Simulation summary

At the PET-MAD-S 1.6 (machine-learned potential) level, tetragonal ordered Fe₃Al₀.₅Ga₀.₅Si₂ (I4/mmm) (remark: without LO-TO splitting) shows an ω$_{max}$(Γ) of 446 cm-1.

At the PET-MAD-S 1.6 (machine-learned potential) level, Pd$_4$AuIn (C2/m, no. 12) (remark: without LO-TO splitting) shows an ω$_{max}$(Γ) of 189 cm-1.

According to PET-OMat-S (machine-learned potential), CuNiGe$_3$O$_8$ (Cm, no. 8) (-0.75% biaxial strain in the (100) plane) (remark: without LO-TO splitting) has an ω$_{max}$(Γ) of 705 cm-1.

According to DFT (LDA), Cs$_2$TlInI$_4$ (P2/m, no. 10) (remark: without LO-TO splitting) has an ω$_{max}$(Γ) of 78 cm-1.

At the GFN1-xTB (tight binding) level, SnSi$_3$ (P$\bar{4}$m2, no. 115) (remark: without LO-TO splitting) shows an ω$_{max}$(Γ) of 455 cm-1.

At the DFT-r2SCAN level, La7In (Fm-3m) (+3% uniaxial strain along [110]) (remark: without LO-TO splitting) shows an ω$_{max}$(Γ) of 89 cm-1.

According to DFT-PBEsol, TaRhCo (P6$_3$/mmc, no. 194) (-1.5% biaxial strain in the (0001) plane) (remark: without LO-TO splitting) has an ω$_{max}$(Γ) of 256 cm-1.

At the DFT-r2SCAN level, Pb4SnS4Se (R-3m) (remark: without LO-TO splitting) shows an ω$_{max}$(Γ) of 231 cm-1.

According to DFT-r2SCAN, Ag2HgGeS3Te (Cm) (+3% biaxial strain in the (001) plane, other dimensions held) (remark: without LO-TO splitting) has an ω$_{max}$(Γ) of 335 cm-1.

According to DFT-r2SCAN, Zn$_2$Cd$_2$Se$_2$TeS (P1, no. 1) (remark: without LO-TO splitting) has an ω$_{max}$(Γ) of 285 cm-1.

According to DFT-HSE06, Ta$_2$MoPd (P4/mmm, no. 123) (remark: without LO-TO splitting) has an ω$_{max}$(Γ) of 252 cm-1.

According to CHGNet 0.3.0+D3(BJ) (machine-learned potential), In$_6$As$_5$N (P31m, no. 157) (-0.5% biaxial strain in the (10-10) plane) (remark: without LO-TO splitting) has an ω$_{max}$(Γ) of 357 cm-1.

According to DFT-r2SCAN, Cd$_3$ZnS$_3$Te (Pm, no. 6) (-0.5% biaxial strain in the (010) plane) (remark: without LO-TO splitting) has an ω$_{max}$(Γ) of 300 cm-1.

According to DFT-r2SCAN, SrCu$_2$O$_2$ (I4$_1$/amd, no. 141) (+2% uniaxial strain along [001]) (remark: without LO-TO splitting) has an ω$_{max}$(Γ) of 593 cm-1.

According to DFT-r2SCAN, NaZnAsO4 (I-4) (+2% uniaxial strain along [100], other dimensions held) (remark: without LO-TO splitting) has an ω$_{max}$(Γ) of 836 cm-1.

At the DFT-PBEsol level, MgSnP2O8 (C2/m) (-1.5% biaxial strain in the (100) plane) (remark: without LO-TO splitting) shows an ω$_{max}$(Γ) of 1227 cm-1.

According to MACE-MPA-0 (machine-learned potential), Zr$_2$NbAuN (P4/mmm, no. 123) (remark: without LO-TO splitting) has an ω$_{max}$(Γ) of 440 cm-1.

According to optB88-vdW, LiCdPTe$_4$ (I$\bar{4}$, no. 82) (remark: without LO-TO splitting) has an ω$_{max}$(Γ) of 326 cm-1.

According to MACE-MPA-0 (machine-learned potential), SrCaCdAsSb (Cmc2$_1$, no. 36) (-1% uniaxial strain along [100]) (remark: without LO-TO splitting) has an ω$_{max}$(Γ) of 200 cm-1.

According to PET-OMAD-S (machine-learned potential), Ti$_3$Nb$_3$C$_4$N$_2$ (P4mm, no. 99) (remark: without LO-TO splitting) has an ω$_{max}$(Γ) of 675 cm-1.

At the HISS level, WNiCu2 (P4mm) (remark: without LO-TO splitting) shows an ω$_{max}$(Γ) of 266 cm-1.

According to DFT-r2SCAN, TiWPtAl$_3$ (Amm2, no. 38) (-3% uniaxial strain along [010], other dimensions held) (remark: without LO-TO splitting) has an ω$_{max}$(Γ) of 396 cm-1.

According to HSE03, L12 ZrRh$_3$ (remark: without LO-TO splitting) has an ω$_{max}$(Γ) of 218 cm-1.

At the SevenNet-0 (machine-learned potential) level, ZrIrNiSi2 (I-4m2) (remark: without LO-TO splitting) shows an ω$_{max}$(Γ) of 508 cm-1.